First-principles data

Calculations on Cu4Zn2Si2Se5S3 in P1 (+4.5% shear strain between [001] and [100]) with r2SCAN (remark: doubtful) yield an ε(0) of 9.7.